| Crystal | Symmetry | System | Theory | Remark | Result | measured |
|---|---|---|---|---|---|---|
| SrSiP2O8 | P-3, #147 | temperature: 300 | Boltzmann equation in PET-MAD (on a structure that the potential relaxed and DFT didn't) | - | cutoff MFP giving half of the total lattice thermal conductivity at 300 K by the BTE with a machine-learned force field 3.4 nm | - |
| LiZrSe2 | P-3m1, #164 | - | r2SCAN+rVV10 | - | volume 19.9 Å^3/atom | - |
| Ba5SrPtHg2 | I4mm | - | r2SCAN | - | ΔH_f -0.52 eV atom⁻¹ | - |
| TlSrPS4 | Pnma, #62 | - | r2SCAN+rVV10 | - | calculated band gap 2.20 eV | - |
| NaGaS2 | I-42d, #122 | - | PBEsol | - | ΔH_f -0.96 eV atom⁻¹ | - |
| TaO(PO4) (tantalum oxyphosphate) | Pna21, #33 | - | r2SCAN | - | mass per unit volume 4.77 g cm⁻³; signed distance to the hull of all other phases (positive above) -174 meV/atom; E_coh 6.46 eV atom⁻¹ | - |
| Cu3Be4As | Im-3m, #229 | - | r2SCAN | - | ΔH_f 0.11 eV atom⁻¹ | - |
| ThSn2O4 | I4/mmm, #139 | - | HSE06 | - | calculated band gap 2.06 eV | - |
| NaNbOF4 | Cc, #9 | - | r2SCAN+rVV10 | - | ΔH_f -3.27 eV atom⁻¹ | - |
| Li8ZrO6 | R-3, #148 | - | DD-r2SCANH with spin-orbit coupling | - | DD-r²SCANH E_g(min. direct) − E_g(fundamental) 0.26 eV | - |
| KSn2 | P63/mmc, #194 | - | r2SCAN | - | mass per unit volume 4.92 g cm⁻³; signed distance to the hull of all other phases (positive above) 49 meV/atom; E_coh 2.67 eV atom⁻¹; density of states at the Fermi level 0.39 per eV per atom | - |
| AlPS4 | P222 | - | r2SCAN+rVV10 | - | highest zone-centre vibrational wavenumber excluding the longitudinal-optical (LO) shift 600 cm^-1; position of the strongest Raman peak between 120 and 400 cm⁻¹ 155 cm^-1; absolute Raman efficiency of the dominant line in the 120–400 cm⁻¹ window 322.3 10⁻⁹ per cm and steradian; Raman efficiency summed over all non-longitudinal modes between 120 and 400 cm⁻¹ 674.2 10⁻⁹ per cm and steradian; Raman area ratio A_peak/A_total (strongest peak within 120–400 cm⁻¹ over full spectrum) 23 % | - |
| ordered MnI1.5Br0.5 | P3m1, #156 | - | r2SCAN+rVV10 | the magnetic order is undecided | largest atomic magnetic moment 4.54 Bohr magnetons; magnetisation μ_0M 0.00 T; energy gain of the FM state over the most stable alternative spin configuration -2 meV per magnetic atom | - |
| celestine (strontium sulfate) | - | - | r2SCAN+rVV10 | - | static dielectric constant 15.1 | static permittivity = 11.5 (298 K) |
| KLiNb2O6 | R3, #146 | - | r2SCAN+rVV10 | - | magnetic moment 0.00 μ_B/atom | - |
| Ag2PbO2 | C2/c | - | HSE06 | - | calculated band gap 2.25 eV | - |
| cubic titanium disulfide | Fd-3m, #227 | - | r2SCAN | - | magnetic moment 0.00 μ_B/atom | - |
| K3BiF6 | Fm-3m, #225 | - | HSE06 | - | calculated minimum direct band gap 5.96 eV; mass per unit volume 3.39 g cm⁻³; signed distance to the hull of all other phases (positive above) 89 meV/atom | - |
| cubic perovskite sodium antimonate | - | - | a calculation of effective masses (r2SCAN on HSE06's structure, without spin-orbit coupling) | - | hole effective mass in the lightest direction 1.67 m0; largest principal effective mass of holes 1.67 m0; VB1–VB2 splitting at the VBM 0.00 eV; smallest vertical gap to the next band up among states near the conduction band edge 5.00 eV; smallest energy separation to the next band among states near the valence band maximum 0.00 eV | - |
| Ga4As3SCl | Pmn21, #31 | - | DD-RSH-CAM with spin-orbit coupling | - | calculated DD-RSH-CAM minimum direct gap minus fundamental gap 0.00 eV | - |
| YRhSi2 | Immm, #71 | - | r2SCAN, from the Fermi surface | - | average plasma frequency ω_p 3.26 eV | - |
| PbZn(BO3)2 | R-3 | - | a calculation of effective masses (r2SCAN on HSE06's structure, without spin-orbit coupling) | - | average effective mass of holes 1.63 m0; electron density-of-states effective mass 0.67 m0; effective electron mass m_n* in the direction of lowest mass 0.49 m0; m*_e along the heaviest axis 1.38 m0; interband spacing to the next-higher band at the electron band edge 4.90 eV; hole density-of-states effective mass 5.20 m0 | - |
| NiAs2 (nickel diarsenide) | Fm-3m, #225 | wavelength: 633, thickness: 10 | PBEsol, from the optical spectrum | - | ħω_p (Drude) 4.95 eV | - |
| ordered K0.5Li1.5Se | C2/m, #12 | - | r2SCAN+rVV10 | - | mass per unit volume 2.76 g cm⁻³; signed distance to the hull of all other phases (positive above) 65 meV/atom; E_coh 3.22 eV atom⁻¹ | - |